First-principles data

crystal	system	method	remark	reactant adsorption energy (negative if bound) [eV]	reaction energy ΔE_r (product relative to isolated reactants) [eV]
Si(100)-(2×1), with one F on each dimer atom	etch step (*Si)2(*SiF)SiF + HF(g) → (*Si)2SiF2 + *SiHF (HF breaking the Si-Si dimer bond; biaxially strained by +2%), 1.23 nm² cell	rev-vdW-DF2//r²SCAN+rVV10	not checked against measurements	-0.26	-1.55